| Crystal | Case | Theory | Remark | Result |
|---|---|---|---|---|
| homogeneous gas-phase protolytic reaction between GaH(CH$_3$)$_2$ and H$_2$ producing GaH$_2$(CH$_3$) and CH$_4$ | - | transition-state theory with Eckart tunneling on r²SCAN-D4//ωB97X-D3(BJ) | the same calculation in ωB97M-V missed its lab check on rates | log10 rate constant (cm3 molecule-1 s-1, 100 °C, high-P limit) -27.3; log10 rate constant (cm3 molecule-1 s-1, 200 °C, high-P limit) -24.2; log10 rate constant (cm3 molecule-1 s-1, 300 °C, high-P limit) -22.1; log10 rate constant (cm3 molecule-1 s-1, 400 °C, high-P limit) -20.6 |
| gas-phase abstraction Pt(CH3)2(cod) + NH2 → Pt(cyclo[CH2CH2CHCHCH2CHCHCH])(CH3)2 + NH3 | cod: 1,5-cyclooctadiene | transition-state theory with Eckart tunneling on PBE0-D3(BJ)//ωB97X-D3(BJ) | not checked against measurements | log10 rate constant (cm3 molecule-1 s-1, 100 °C, high-P limit) -13.3; log10 rate constant (cm3 molecule-1 s-1, 200 °C, high-P limit) -13.2; log10 rate constant (cm3 molecule-1 s-1, 300 °C, high-P limit) -13.1; log10 rate constant (cm3 molecule-1 s-1, 400 °C, high-P limit) -13.1 |
| the gas-phase protolysis Si(CH3)3(N(CH3)2) + CH3C(O)OH → Si(CH3)3(OC(CH3)(O)) + HN(CH3)2 | - | transition-state theory with Eckart tunneling on ωB97M-V//ωB97X-D3(BJ) | this method missed its lab check on rates; overstated, as the saddle lies below the reactants | log10 rate constant (cm3 molecule-1 s-1, 100 °C, high-P limit) -18.2; log10 rate constant (cm3 molecule-1 s-1, 200 °C, high-P limit) -17.8; log10 rate constant (cm3 molecule-1 s-1, 300 °C, high-P limit) -17.5; log10 rate constant (cm3 molecule-1 s-1, 400 °C, high-P limit) -17.3 |
| vapor-phase exchange reaction of Sn(CH$_3$)$_4$ with SiH$_3$N(CH$_3$)$_2$ yielding Sn(N(CH$_3$)$_2$)(CH$_3$)$_3$ and SiH$_3$CH$_3$ | - | transition-state theory with Eckart tunneling on PW6B95-D3(BJ)//ωB97X-D3(BJ) | not checked against measurements | log10 rate constant (cm3 molecule-1 s-1, 100 °C, high-P limit) -39.2; log10 rate constant (cm3 molecule-1 s-1, 200 °C, high-P limit) -34.3; log10 rate constant (cm3 molecule-1 s-1, 300 °C, high-P limit) -31.1; log10 rate constant (cm3 molecule-1 s-1, 400 °C, high-P limit) -28.8 |
| the gas-phase oxidative addition RhCl3 + H2S → RhH(SH)Cl3 | - | transition-state theory with Eckart tunneling on ωB97M-V//ωB97X-D3(BJ) | this method missed its lab check on rates; a ground state's spin is unsure; needs a change of spin, so may be far slower; another path, which needs no crossing of spins, may set the rate; may be far slower at low pressure | decadic logarithm of the infinite-pressure rate coefficient in cm³ s⁻¹ molecule⁻¹ for the triplet route at 100 °C -18.0; decadic logarithm of the infinite-pressure rate coefficient in cm³ s⁻¹ molecule⁻¹ for the triplet route at 200 °C -16.9; decadic logarithm of the infinite-pressure rate coefficient in cm³ s⁻¹ molecule⁻¹ for the triplet route at 300 °C -16.2; decadic logarithm of the infinite-pressure rate coefficient in cm³ s⁻¹ molecule⁻¹ for the triplet route at 400 °C -15.6 |
| homogeneous gas-phase protolytic reaction between Ta(CH$_3$)Cl$_2$F$_2$ and HF producing TaCl$_2$F$_3$ and CH$_4$ | - | transition-state theory with Eckart tunneling on PW6B95-D3(BJ)//ωB97X-D3(BJ) | the same calculation in ωB97M-V missed its lab check on rates | log10 rate constant (cm3 molecule-1 s-1, 100 °C, high-P limit) -16.3; log10 rate constant (cm3 molecule-1 s-1, 200 °C, high-P limit) -15.8; log10 rate constant (cm3 molecule-1 s-1, 300 °C, high-P limit) -15.4; log10 rate constant (cm3 molecule-1 s-1, 400 °C, high-P limit) -15.1 |
| gas-phase reaction MoCl5 + SiH3OH → Mo(OSiH3)Cl4 + HCl | second reactant: a molecular model of a lone silanol, in its smallest model; surface modeled: silica | transition-state theory with Eckart tunneling on ωB97M-V//ωB97X-D3(BJ) | not checked against measurements | log10 rate constant (cm3 molecule-1 s-1, 100 °C, high-P limit) -16.4; log10 rate constant (cm3 molecule-1 s-1, 200 °C, high-P limit) -16.1; log10 rate constant (cm3 molecule-1 s-1, 300 °C, high-P limit) -15.9; log10 rate constant (cm3 molecule-1 s-1, 400 °C, high-P limit) -15.7 |
| protolysis of Rh(C4H6)Cp with PH$_3$ in the gas phase, yielding Rh(CH$_2$CHCHCH$_2$)(PH$_2$) + CpH | - | transition-state theory with Eckart tunneling on PBE0-D3(BJ)//ωB97X-D3(BJ) | the same calculation in ωB97M-V missed its lab check on rates | log10 rate constant (cm3 molecule-1 s-1, 100 °C, high-P limit) -30.3; log10 rate constant (cm3 molecule-1 s-1, 200 °C, high-P limit) -25.6; log10 rate constant (cm3 molecule-1 s-1, 300 °C, high-P limit) -23.1; log10 rate constant (cm3 molecule-1 s-1, 400 °C, high-P limit) -21.6 |
| the gas-phase protolysis In(CH3)3 + HBr → In(CH3)2Br + CH4 | - | transition-state theory with Eckart tunneling on ωB97M-V//ωB97X-D3(BJ) | this method missed its lab check on rates | log10 rate constant (cm3 molecule-1 s-1, 100 °C, high-P limit) -14.7; log10 rate constant (cm3 molecule-1 s-1, 200 °C, high-P limit) -14.4; log10 rate constant (cm3 molecule-1 s-1, 300 °C, high-P limit) -14.2; log10 rate constant (cm3 molecule-1 s-1, 400 °C, high-P limit) -14.0 |
| the gas-phase protolysis Mo((CH3)3CN)2Cl2 + CH3OH → Mo((CH3)3CN)2(CH3O)Cl + HCl | - | transition-state theory with Eckart tunneling on r²SCAN-D4//ωB97X-D3(BJ) | the same calculation in ωB97M-V missed its lab check on rates | log10 rate constant (cm3 molecule-1 s-1, 100 °C, high-P limit) -17.8; log10 rate constant (cm3 molecule-1 s-1, 200 °C, high-P limit) -17.1; log10 rate constant (cm3 molecule-1 s-1, 300 °C, high-P limit) -16.7; log10 rate constant (cm3 molecule-1 s-1, 400 °C, high-P limit) -16.3 |
| abstraction reaction SiHCl$_3$ + GeH$_3$ → SiHCl$_2$ + GeH$_3$Cl in the gas phase | - | transition-state theory with Eckart tunneling on CCSD(T)//ωB97X-D3(BJ) | this method's rates of abstraction were about tenfold off measurements; its basis overbinds saddles with such heavy atoms, so the barrier is probably too low | log10 rate constant (cm3 molecule-1 s-1, 100 °C, high-P limit) -26.2; log10 rate constant (cm3 molecule-1 s-1, 200 °C, high-P limit) -23.3; log10 rate constant (cm3 molecule-1 s-1, 300 °C, high-P limit) -21.4; log10 rate constant (cm3 molecule-1 s-1, 400 °C, high-P limit) -20.0 |
| the gas-phase protolysis Mo(CH3O)Cl3 + CH3OH → Mo(CH3O)2Cl2 + HCl | - | transition-state theory with Eckart tunneling on r²SCAN-D4//ωB97X-D3(BJ) | the same calculation in ωB97M-V missed its lab check on rates; overstated, as the saddle lies below the reactants | log10 rate constant (cm3 molecule-1 s-1, 100 °C, high-P limit) -12.5; log10 rate constant (cm3 molecule-1 s-1, 200 °C, high-P limit) -12.7; log10 rate constant (cm3 molecule-1 s-1, 300 °C, high-P limit) -13.0; log10 rate constant (cm3 molecule-1 s-1, 400 °C, high-P limit) -13.2 |
| gas-phase ligand exchange via proton transfer RuF5 + (CH3)2NNH2 → Ru(CH3N(CH3)NH)F4 + HF | - | transition-state theory with Eckart tunneling on r²SCAN-D4//ωB97X-D3(BJ) | the same calculation in ωB97M-V missed its lab check on rates; in ωB97M-V at 300 °C it's limited by collisions, so only an upper bound; needs a change of spin, so may be far slower; overstated, as the saddle lies below the reactants | log10 k at 100 °C (quartet path, high-pressure limit, k in cm³ molecule⁻¹ s⁻¹) -9.5; log10 k at 200 °C (quartet path, high-pressure limit, k in cm³ molecule⁻¹ s⁻¹) -9.4; log10 k at 300 °C (quartet path, high-pressure limit, k in cm³ molecule⁻¹ s⁻¹) -9.4; log10 k at 400 °C (quartet path, high-pressure limit, k in cm³ molecule⁻¹ s⁻¹) -9.4 |
| homogeneous gas-phase protolytic reaction between WOCl$_4$ and PH$_3$ producing WO(PH$_2$)Cl$_3$ and HCl | - | transition-state theory with Eckart tunneling on ωB97M-V//ωB97X-D3(BJ) | this method missed its lab check on rates | log10 rate constant (cm3 molecule-1 s-1, 100 °C, high-P limit) -24.1; log10 rate constant (cm3 molecule-1 s-1, 200 °C, high-P limit) -21.9; log10 rate constant (cm3 molecule-1 s-1, 300 °C, high-P limit) -20.3; log10 rate constant (cm3 molecule-1 s-1, 400 °C, high-P limit) -19.2 |
| the gas-phase ligand exchange B(CH3)3 + SiH3N(CH3)2 → B(CH3)2(N(CH3)2) + SiH3CH3 | - | transition-state theory with Eckart tunneling on PBE0-D3(BJ)//ωB97X-D3(BJ) | not checked against measurements | log10 rate constant (cm3 molecule-1 s-1, 100 °C, high-P limit) -28.5; log10 rate constant (cm3 molecule-1 s-1, 200 °C, high-P limit) -26.0; log10 rate constant (cm3 molecule-1 s-1, 300 °C, high-P limit) -24.3; log10 rate constant (cm3 molecule-1 s-1, 400 °C, high-P limit) -23.1 |
| the gas-phase protolysis SiH2ClCH3 + H2 → SiH3Cl + CH4 | - | transition-state theory with Eckart tunneling on PBE0-D3(BJ)//ωB97X-D3(BJ) | the same calculation in ωB97M-V missed its lab check on rates | log10 rate constant (cm3 molecule-1 s-1, 100 °C, high-P limit) -48.2; log10 rate constant (cm3 molecule-1 s-1, 200 °C, high-P limit) -40.7; log10 rate constant (cm3 molecule-1 s-1, 300 °C, high-P limit) -35.8; log10 rate constant (cm3 molecule-1 s-1, 400 °C, high-P limit) -32.3 |
| gas-phase protolysis MnCp2 + HCl → MnCpCl + CpH | - | transition-state theory with Eckart tunneling on ωB97M-V//ωB97X-D3(BJ) | this method missed its lab check on rates; a ground state's spin is unsure; a lower saddle may exist | log10 rate constant (cm3 molecule-1 s-1, 100 °C, high-P limit) -14.8; log10 rate constant (cm3 molecule-1 s-1, 200 °C, high-P limit) -14.4; log10 rate constant (cm3 molecule-1 s-1, 300 °C, high-P limit) -14.1; log10 rate constant (cm3 molecule-1 s-1, 400 °C, high-P limit) -13.9 |
| homogeneous gas-phase protolytic reaction between Ti(NH$_2$)$_2$Br$_2$ and NH$_3$ producing Ti(NH$_2$)$_3$Br and HBr | - | transition-state theory with Eckart tunneling on PBE0-D3(BJ)//ωB97X-D3(BJ) | the same calculation in ωB97M-V missed its lab check on rates | log10 rate constant (cm3 molecule-1 s-1, 100 °C, high-P limit) -21.3; log10 rate constant (cm3 molecule-1 s-1, 200 °C, high-P limit) -19.1; log10 rate constant (cm3 molecule-1 s-1, 300 °C, high-P limit) -17.9; log10 rate constant (cm3 molecule-1 s-1, 400 °C, high-P limit) -17.2 |
| gas-phase formation of W(OH)3F3 and HF from W(OH)2F4 and H2O by protonolysis | - | transition-state theory with Eckart tunneling on PW6B95-D3(BJ)//ωB97X-D3(BJ) | the same calculation in ωB97M-V missed its lab check on rates | log10 rate constant (cm3 molecule-1 s-1, 100 °C, high-P limit) -23.3; log10 rate constant (cm3 molecule-1 s-1, 200 °C, high-P limit) -21.6; log10 rate constant (cm3 molecule-1 s-1, 300 °C, high-P limit) -20.5; log10 rate constant (cm3 molecule-1 s-1, 400 °C, high-P limit) -19.6 |
| homogeneous gas-phase protolytic reaction between Ru(NH$_2$)Cl$_3$ and NH$_3$ producing Ru(NH$_2$)$_2$Cl$_2$ and HCl | - | transition-state theory with Eckart tunneling on PBE0-D3(BJ)//ωB97X-D3(BJ) | the same calculation in ωB97M-V missed its lab check on rates; the pair may be trapped as a complex | log10 rate constant (cm3 molecule-1 s-1, 100 °C, high-P limit) -14.6; log10 rate constant (cm3 molecule-1 s-1, 200 °C, high-P limit) -14.4; log10 rate constant (cm3 molecule-1 s-1, 300 °C, high-P limit) -14.3; log10 rate constant (cm3 molecule-1 s-1, 400 °C, high-P limit) -14.1 |
| the gas-phase ligand exchange CrO2Cl2 + Al(N(CH3)2)3 → CrO2(N(CH3)2)Cl + Al(N(CH3)2)2Cl | - | transition-state theory with Eckart tunneling on PBE0-D3(BJ)//ωB97X-D3(BJ) | not checked against measurements; part of the path wasn't followed, so the barrier may be higher; overstated, as the saddle lies below the reactants | log10 rate constant (cm3 molecule-1 s-1, 100 °C, high-P limit) -11.2; log10 rate constant (cm3 molecule-1 s-1, 200 °C, high-P limit) -12.1; log10 rate constant (cm3 molecule-1 s-1, 300 °C, high-P limit) -12.7; log10 rate constant (cm3 molecule-1 s-1, 400 °C, high-P limit) -13.1 |
| the gas-phase silylation RuOF4 + SiH2Cl2 → RuO(SiHCl2)F3 + HF | - | transition-state theory with Eckart tunneling on CCSD(T)//ωB97X-D3(BJ) | not checked against measurements; its basis overbinds saddles with such heavy atoms, so the barrier is probably too low | log10 rate constant (cm3 molecule-1 s-1, 100 °C, high-P limit) -31.4; log10 rate constant (cm3 molecule-1 s-1, 200 °C, high-P limit) -27.9; log10 rate constant (cm3 molecule-1 s-1, 300 °C, high-P limit) -25.5; log10 rate constant (cm3 molecule-1 s-1, 400 °C, high-P limit) -23.8 |
| the gas-phase oxidative addition Ir(C2H4)(acac) + CH3CH2I → Ir(C2H4)(C2H5)(acac)I | acac: acetylacetonate | transition-state theory with Eckart tunneling on PW6B95-D3(BJ)//ωB97X-D3(BJ) | the same calculation in ωB97M-V missed its lab check on rates; overstated, as the saddle lies below the reactants; may be far slower at low pressure; backside and radical paths weren't searched | log10 rate constant (cm3 molecule-1 s-1, 100 °C, high-P limit) -9.8; log10 rate constant (cm3 molecule-1 s-1, 200 °C, high-P limit) -10.6; log10 rate constant (cm3 molecule-1 s-1, 300 °C, high-P limit) -11.5; log10 rate constant (cm3 molecule-1 s-1, 400 °C, high-P limit) -12.1 |
| ligand-exchange pathway from ZrF$_4$ + BCl$_3$ to ZrClF$_3$ + BCl$_2$F in the gas phase | - | transition-state theory with Eckart tunneling on PBE0-D3(BJ)//ωB97X-D3(BJ) | not checked against measurements; overstated, as the saddle lies below the reactants | log10 rate constant (cm3 molecule-1 s-1, 100 °C, high-P limit) -13.2; log10 rate constant (cm3 molecule-1 s-1, 200 °C, high-P limit) -13.3; log10 rate constant (cm3 molecule-1 s-1, 300 °C, high-P limit) -13.4; log10 rate constant (cm3 molecule-1 s-1, 400 °C, high-P limit) -13.4 |
| ligand-exchange pathway from PtHCl(CO)$_2$ + SiH$_4$ to PtH$_2$(CO)$_2$ + SiH$_3$Cl in the gas phase | - | transition-state theory with Eckart tunneling on PW6B95-D3(BJ)//ωB97X-D3(BJ) | not checked against measurements | log10 rate constant (cm3 molecule-1 s-1, 100 °C, high-P limit) -23.9; log10 rate constant (cm3 molecule-1 s-1, 200 °C, high-P limit) -21.7; log10 rate constant (cm3 molecule-1 s-1, 300 °C, high-P limit) -20.3; log10 rate constant (cm3 molecule-1 s-1, 400 °C, high-P limit) -19.2 |
| Ir(hfac)(CO)$_2$ + HI → IrH(hfac)I(CO)$_2$ (gas phase, oxidative addition) | hfac: hexafluoroacetylacetonate | transition-state theory with Eckart tunneling on ωB97M-V//ωB97X-D3(BJ) | this method missed its lab check on rates; may be far slower at low pressure | log10 rate constant (cm3 molecule-1 s-1, 100 °C, high-P limit) -18.7; log10 rate constant (cm3 molecule-1 s-1, 200 °C, high-P limit) -17.6; log10 rate constant (cm3 molecule-1 s-1, 300 °C, high-P limit) -16.9; log10 rate constant (cm3 molecule-1 s-1, 400 °C, high-P limit) -16.4 |
| ligand-exchange pathway from Co(CH$_2$CHCH$_2$)(CO)$_3$ + SiH(CH$_3$)$_3$ to CoH(CO)$_3$ + Si(CH$_2$CHCH$_2$)(CH$_3$)$_3$ in the gas phase | - | transition-state theory with Eckart tunneling on r²SCAN-D4//ωB97X-D3(BJ) | not checked against measurements | log10 rate constant (cm3 molecule-1 s-1, 100 °C, high-P limit) -35.7; log10 rate constant (cm3 molecule-1 s-1, 200 °C, high-P limit) -31.4; log10 rate constant (cm3 molecule-1 s-1, 300 °C, high-P limit) -28.6; log10 rate constant (cm3 molecule-1 s-1, 400 °C, high-P limit) -26.6 |
| gas-phase protolysis Ta((CH3)3CN)(N(CH3)2)3 + (CH3)2NNH2 → Ta(CH3N(CH3)NH)((CH3)3CN)(N(CH3)2)2 + HN(CH3)2 | - | transition-state theory with Eckart tunneling on PBE0-D3(BJ)//ωB97X-D3(BJ) | the same calculation in ωB97M-V missed its lab check on rates | log10 rate constant (cm3 molecule-1 s-1, 100 °C, high-P limit) -18.8; log10 rate constant (cm3 molecule-1 s-1, 200 °C, high-P limit) -18.4; log10 rate constant (cm3 molecule-1 s-1, 300 °C, high-P limit) -18.1; log10 rate constant (cm3 molecule-1 s-1, 400 °C, high-P limit) -17.8 |
| homogeneous gas-phase protolytic reaction between Sn(CH$_3$O)Cl$_3$ and CH$_3$OH producing Sn(CH$_3$O)$_2$Cl$_2$ and HCl | - | transition-state theory with Eckart tunneling on PBE0-D3(BJ)//ωB97X-D3(BJ) | the same calculation in ωB97M-V missed its lab check on rates | log10 rate constant (cm3 molecule-1 s-1, 100 °C, high-P limit) -20.4; log10 rate constant (cm3 molecule-1 s-1, 200 °C, high-P limit) -19.2; log10 rate constant (cm3 molecule-1 s-1, 300 °C, high-P limit) -18.4; log10 rate constant (cm3 molecule-1 s-1, 400 °C, high-P limit) -17.8 |
| ligand-exchange pathway from SnCl$_4$ + BBr$_3$ to SnBrCl$_3$ + BBr$_2$Cl in the gas phase | - | transition-state theory with Eckart tunneling on CCSD(T)//ωB97X-D3(BJ) | not checked against measurements; part of the path wasn't followed, so the barrier may be higher; its basis overbinds saddles with such heavy atoms, so the barrier is probably too low | log10 rate constant (cm3 molecule-1 s-1, 100 °C, high-P limit) -21.9; log10 rate constant (cm3 molecule-1 s-1, 200 °C, high-P limit) -20.4; log10 rate constant (cm3 molecule-1 s-1, 300 °C, high-P limit) -19.5; log10 rate constant (cm3 molecule-1 s-1, 400 °C, high-P limit) -18.7 |
| the gas-phase ligand exchange GeH(CH2CH3)3 + Zn(C2H5)2 → Ge(CH2CH3)4 + ZnH(C2H5) | - | transition-state theory with Eckart tunneling on PW6B95-D3(BJ)//ωB97X-D3(BJ) | not checked against measurements | log10 rate constant (cm3 molecule-1 s-1, 100 °C, high-P limit) -35.1; log10 rate constant (cm3 molecule-1 s-1, 200 °C, high-P limit) -31.1; log10 rate constant (cm3 molecule-1 s-1, 300 °C, high-P limit) -28.5; log10 rate constant (cm3 molecule-1 s-1, 400 °C, high-P limit) -26.6 |
| the gas-phase protolysis In(CH3)(NH2)2 + NH3 → In(NH2)3 + CH4 | - | transition-state theory with Eckart tunneling on ωB97M-V//ωB97X-D3(BJ) | this method missed its lab check on rates | log10 rate constant (cm3 molecule-1 s-1, 100 °C, high-P limit) -27.7; log10 rate constant (cm3 molecule-1 s-1, 200 °C, high-P limit) -24.9; log10 rate constant (cm3 molecule-1 s-1, 300 °C, high-P limit) -23.0; log10 rate constant (cm3 molecule-1 s-1, 400 °C, high-P limit) -21.5 |